Calculated properties

Within DFT-PBEsol, Sr2LaRuO6 [R-3] (remark: not the ground state; doubtful) is found to have a mean distance from the Sr site to its 9 nearest neighbours of 2.800 Å.